Computed values

| Compound | Case | Functional | Remark | Result |
|---|---|---|---|---|
| Si-terminated C49-TiSi2(021) surface with one Si atom of its top plane replaced by Sc | a < c < b setting | rev-vdW-DF2 | this method missed its lab check on pure metals; the real surface would probably be partly covered by its own adatoms | substitutional energy of Sc at the Si site (μ_Sc and μ_Si from the pure solids) -0.13 eV; solute segregation energy (zero at the corresponding site 5.4 Å deep, negative where this site is more stable) -1.16 eV |
| Ga at an W site in a-W64B20N16 | averaged over sites | PBEsol on r2SCAN geometries | not checked against measurements; a learned potential made the glass | E_sub with μ_Ga and μ_W set to the bulk elements 0.86 eV |
| substitutional Sc atom in the top layer of W(100) | - | rev-vdW-DF2 | this method missed its lab check on pure metals | substitutional energy of Sc at the W site (μ_Sc and μ_W from the pure solids) -2.10 eV; solute segregation energy (zero at the corresponding site 4.6 Å deep, negative where this site is more stable) -2.71 eV |
| Si-terminated hexagonal MoSi2(10-11) surface with one Si atom 0.6 Å below it replaced by Sn | - | BEEF-vdW on rescaled rev-vdW-DF2 geometries | the same calculation in rev-vdW-DF2 missed its lab check on pure metals | substitutional defect formation energy with chemical potentials from solid α-Sn and solid Si -0.09 eV; solute segregation energy (zero at the corresponding site 4.5 Å deep, negative where this site is more stable) -2.29 eV |